Simulation summary

Q: What does AM05 give for SnHfSi2O7 in C2?
A: The calculated minimum vertical band gap is 3.168 eV.